transition-state theory on RPBE with r2SCAN+rVV10's prefactor predicts that a single Cu adatom at a close-packed Cu(100) step with Al occupying half of the edge sites in alternation (remark: the same calculation in r2SCAN+rVV10 missed its lab check on barriers; the added element's arrangement is assumed) has a per-path rate constant for hopping along the foot of the step at 25 °C of 3.4e+08 s⁻¹, a per-path rate constant for hopping along the foot of the step at 100 °C of 2.2e+09 s⁻¹, a per-path rate constant for hopping along the foot of the step at 250 °C of 1.9e+10 s⁻¹ and a per-path rate constant for hopping along the foot of the step at 400 °C of 6.1e+10 s⁻¹.

transition-state theory on PBEsol with r2SCAN+rVV10's prefactor predicts that a single Ir adatom at an A-type step on Ir(111) with 50% Mg in the edge row, at every other site (remark: the same calculation in r2SCAN+rVV10 missed its lab check on barriers; the adatom is metastable, as it's lower once it enters or rearranges the surface; the added element's arrangement is assumed) has a per-path rate constant for hopping along the foot of the step at 25 °C of 8.9e-13 s⁻¹, a per-path rate constant for hopping along the foot of the step at 100 °C of 7.8e-08 s⁻¹, a per-path rate constant for hopping along the foot of the step at 250 °C of 0.034 s⁻¹ and a per-path rate constant for hopping along the foot of the step at 400 °C of 45 s⁻¹.

transition-state theory on RPBE with PBEsol's prefactor predicts that a single Rh adatom at an A-type step on Rh(111) with 50% Ag in the edge row, at every other site (remark: the same calculation in r2SCAN+rVV10 missed its lab check on barriers; the adatom is metastable, as it's lower once it enters or rearranges the surface; the added element's arrangement is assumed) has a per-path rate constant for hopping along the foot of the step at 25 °C of 11 s⁻¹, a per-path rate constant for hopping along the foot of the step at 100 °C of 2300 s⁻¹, a per-path rate constant for hopping along the foot of the step at 250 °C of 1e+06 s⁻¹ and a per-path rate constant for hopping along the foot of the step at 400 °C of 2.9e+07 s⁻¹.